Computed values

baddeleyite-type HfO₂, complex of Cu in an interstitial position and a Sc-on-Hf substitution, charge +1, spin 1/2, about C1 symmetry, nucleus: Hf with 7 O at 2.04 to 2.27 Å, 3.76 Å from the atom with the most spin
functional: r2SCAN on HSE06 geometries
remark: hardly checked against measurements for such a metal; the isotropic part lacks core polarization
isotropic ¹⁷⁷Hf hyperfine coupling a: 2.68 MHz
axial ¹⁷⁷Hf hyperfine coupling b (A∥ = a + 2b): 0.80 MHz